Simulation summary

When HCl adsorbed on an α-cristobalite SiO2(101) slab carrying 4.9 NH2 per nm² (associative (non-dissociative) adsorption at 0.61 nm⁻²) is calculated with ωB97M-V//r²SCAN+rVV10 (remark: not checked against measurements; the surface is metastable, as it has a lower form; at best metastable, as a reacted form is lower in r2SCAN+rVV10), the adsorption energy (negative if bound) is -0.41 eV.